First-principles data

Formula, Symmetry, System, Theory, Remark, Result, measured
ReP₂, P6₃/mmc, -, DFT-PBEsol, -, volumetric mass density 8.916 g cm⁻³; mean nearest-neighbour distance 2.408 Å; a 3.762 Å; unit-cell parameter c 7.541 Å; average nearest-neighbor distance at the 3-coordinate P site 2.442 Å, ReP2 (cubic): density = 8.83 g/cm³
In5P3As2, R3m, -, DFT-PBEsol, -, volumetric mass density 5.116 g cm⁻³; mean nearest-neighbour distance 2.568 Å; a 4.218 Å; unit-cell parameter c 51.63 Å; average nearest-neighbor distance at the 4-coordinate In site 2.583 Å, -
scheelite-type HfSiO₄, I4₁/a, -, DFT-PBEsol, -, volumetric mass density 7.748 g cm⁻³; mean nearest-neighbour distance 1.736 Å; a 4.720 Å; unit-cell parameter c 10.41 Å; average nearest-neighbor distance at the 4-coordinate Si site 1.658 Å, "density = 7.76 g/cm³ (scheelite type), a = 4.719, c = 10.433 Å (scheelite type)"
B2 MnPt, -, -, DFT-PBEsol, not the ground state, volumetric mass density 14.26 g cm⁻³; mean nearest-neighbour distance 2.664 Å; a 3.076 Å; average nearest-neighbor distance at the 8-coordinate Mn site 2.664 Å, -
InGa₃Sb₃As, P3m1, -, DFT-PBEsol, -, volumetric mass density 5.557 g cm⁻³; mean nearest-neighbour distance 2.607 Å; a 4.301 Å; unit-cell parameter c 14.25 Å; average nearest-neighbor distance at the 4-coordinate Sb site 2.682 Å, -
K₄AgCl₅, Immm, -, DFT-PBE, -, volumetric mass density 2.445 g cm⁻³; mean nearest-neighbour distance 3.029 Å; a 4.357 Å; b 6.294 Å; unit-cell parameter c 21.87 Å; average nearest-neighbor distance at the 6-coordinate K site 3.152 Å, -
ScSb₃Se₂Te₄, R3m, -, PBE+D3(BJ), -, volumetric mass density 6.202 g cm⁻³; mean nearest-neighbour distance 2.899 Å; a 4.139 Å; unit-cell parameter c 58.40 Å; average nearest-neighbor distance at the 6-coordinate Sc site 2.921 Å, -
GeZr3C3Sn, P3m1, at 6 GPa, DFT-PBEsol, -, volumetric mass density 6.098 g cm⁻³; mean nearest-neighbour distance 2.235 Å; average distance from the Zr site to its first coordination shell 2.208 Å, -
BeZnSeTe, R3m, -, DFT-PBEsol, -, volumetric mass density 5.206 g cm⁻³; mean nearest-neighbour distance 2.399 Å; a 3.974 Å; unit-cell parameter c 19.66 Å; average nearest-neighbor distance at the 4-coordinate Be site 2.386 Å, -
CoMnSb, I-4m2, -, DFT-PBEsol, not the ground state, volumetric mass density 8.196 g cm⁻³; mean nearest-neighbour distance 2.494 Å; a 4.091 Å; unit-cell parameter c 5.706 Å; average nearest-neighbor distance at the 8-coordinate Co site 2.494 Å, -
MgHg₂S₂Se, P3m1, -, DFT-PBEsol, -, volumetric mass density 6.136 g cm⁻³; mean nearest-neighbour distance 2.532 Å; a 4.176 Å; unit-cell parameter c 10.19 Å; average nearest-neighbor distance at the 4-coordinate Hg site 2.579 Å, -
Ru₃Pt, Pmm2, -, DFT-PBEsol, -, volumetric mass density 15.06 g cm⁻³; mean nearest-neighbour distance 2.651 Å; a 2.719 Å; b 4.301 Å; unit-cell parameter c 4.698 Å; average nearest-neighbor distance at the 12-coordinate Pt site 2.693 Å, -
BaPbTi₂O₆, Pmm2, -, DFT-PBE, -, volumetric mass density 6.416 g cm⁻³; mean nearest-neighbour distance 2.025 Å; a 3.908 Å; b 7.806 Å; average nearest-neighbor distance at the 8-coordinate Ba site 2.779 Å, -
Ga₂AlAs₃, Imm2, -, DFT-PBE, -, volumetric mass density 4.568 g cm⁻³; mean nearest-neighbour distance 2.484 Å; a 4.065 Å; b 12.19 Å; unit-cell parameter c 5.741 Å; average nearest-neighbor distance at the 4-coordinate As site 2.488 Å, -
rock-salt HfN, -, ε_biax = -1% in the (001) plane, DFT-PBEsol, -, volumetric mass density 14.36 g cm⁻³; mean nearest-neighbour distance 2.223 Å; minimum first-shell coordination distance d_min of N 2.223 Å; first-shell N bond distance (max.) 2.253 Å; strain component in the direction normal to (001) 0.335 %, unstrained HfN (Fm-3m): density = 14 g/cm³
HfSi, Cmcm, -, DFT-PBE, -, volumetric mass density 8.536 g cm⁻³; mean nearest-neighbour distance 2.723 Å; a 3.736 Å; b 6.465 Å; unit-cell parameter c 6.655 Å; average nearest-neighbor distance at the 6-coordinate Hf site 2.723 Å, HfSi (Pnma): density = 10.28 g/cm³ (X-ray)
CuO₂, Fd3̄m, ε_biax = -2% in the (001) plane, DFT-PBE, -, volumetric mass density 4.442 g cm⁻³; mean nearest-neighbour distance 1.903 Å; minimum first-shell coordination distance d_min of Cu 1.903 Å; first-shell Cu bond distance (max.) 2.051 Å; strain component in the direction normal to (001) 4.933 %, -
HfSnO4, P21212, -, DFT-r2SCAN, -, volumetric mass density 8.322 g cm⁻³; mean nearest-neighbour distance 2.030 Å; a 4.845 Å; b 5.199 Å; unit-cell parameter c 5.724 Å; average nearest-neighbor distance at the 6-coordinate Sn site 2.078 Å, -
ordered CdS₀.₅Se₀.₅, R3̄m, -, DFT-PBE, -, volumetric mass density 6.261 g cm⁻³; mean nearest-neighbour distance 2.796 Å; a 3.976 Å; unit-cell parameter c 19.52 Å; average nearest-neighbor distance at the 6-coordinate Cd site 2.814 Å, -
cotunnite-type BaF₂, -, -, DFT-PBE, -, volumetric mass density 5.225 g cm⁻³; mean nearest-neighbour distance 2.647 Å; a 6.791 Å; b 4.109 Å; unit-cell parameter c 7.987 Å; average nearest-neighbor distance at the 7-coordinate Ba site 2.691 Å, density = 5.409 g/cm³ (orthorhombic)
BaCl₂, P3̄m1, -, PBE+D3(BJ), -, volumetric mass density 3.302 g cm⁻³; mean nearest-neighbour distance 3.079 Å; a 4.770 Å; minimum pair distance r_min around Ba sites 3.079 Å, BaCl2 (Pnma): density = 3.89 g/cm³ (298 K)
V2NiGaN, P4/mmm, -, DFT-PBEsol, -, volumetric mass density 7.164 g cm⁻³; mean nearest-neighbour distance 2.075 Å; a 3.856 Å; unit-cell parameter c 3.808 Å; average nearest-neighbor distance at the 2-coordinate V site 1.928 Å, -
Ba2RuSnO6, Fm-3m, -, DFT-PBEsol, -, volumetric mass density 7.253 g cm⁻³; mean nearest-neighbour distance 2.186 Å; a 8.147 Å; average nearest-neighbor distance at the 8-coordinate Ba site 2.880 Å, -
ordered GaTe₀.₅Se₀.₅, P6₃mc, -, r2SCAN+D3(BJ), -, volumetric mass density 5.235 g cm⁻³; mean nearest-neighbour distance 2.495 Å; a 3.918 Å; unit-cell parameter c 16.51 Å; average nearest-neighbor distance at the 4-coordinate Ga site 2.530 Å, -
ordered Ga₀.₂In₀.₈As, Cm, -, DFT-r2SCAN, -, volumetric mass density 5.502 g cm⁻³; mean nearest-neighbour distance 2.570 Å; a 14.11 Å; b 4.256 Å; unit-cell parameter c 10.43 Å; conventional unit cell angle β 119.4 deg, -
AlBP₂, Amm2, -, PBE+D3(BJ), -, volumetric mass density 2.271 g cm⁻³; mean nearest-neighbour distance 1.988 Å; a 6.595 Å; b 3.490 Å; unit-cell parameter c 19.01 Å; average distance from the P site to its first coordination shell 1.987 Å, -
ReWMoO₉, P2/m, -, DFT-PBEsol, -, volumetric mass density 5.731 g cm⁻³; mean nearest-neighbour distance 1.877 Å; a 7.341 Å; b 3.773 Å; unit-cell parameter c 7.345 Å; conventional unit cell angle β 119.7 deg, -
MoNiSi, F4̄3m, -, DFT-PBEsol, -, volumetric mass density 7.144 g cm⁻³; mean nearest-neighbour distance 2.398 Å; a 5.538 Å; average nearest-neighbor distance at the 4-coordinate Mo site 2.398 Å, -
NiRu, P4/mmm, -, DFT (LDA), -, volumetric mass density 11.37 g cm⁻³; mean nearest-neighbour distance 2.545 Å; a 2.545 Å; unit-cell parameter c 3.601 Å; average nearest-neighbor distance at the 12-coordinate Ru site 2.546 Å, -
ordered Si₀.₅Sn₀.₅, Pmma, -, DFT (LDA), -, volumetric mass density 4.661 g cm⁻³; mean nearest-neighbour distance 2.496 Å; a 4.144 Å; b 4.221 Å; unit-cell parameter c 5.979 Å; average nearest-neighbor distance at the 4-coordinate Sn site 2.655 Å, -
PbTe, Cmcm, -, DFT-PBEsol, -, volumetric mass density 8.183 g cm⁻³; mean nearest-neighbour distance 3.239 Å; a 4.498 Å; b 7.744 Å; unit-cell parameter c 7.801 Å; minimum pair distance r_min around Pb sites 3.239 Å, PbTe (Fm-3m): density = 8.16 g/cm³ (given as specific gravity)
Ge₆S₅Se, P3̄m1, -, DFT-PBEsol, -, volumetric mass density 4.812 g cm⁻³; mean nearest-neighbour distance 2.681 Å; a 3.801 Å; unit-cell parameter c 18.62 Å; average nearest-neighbor distance at the 6-coordinate Ge site 2.688 Å, -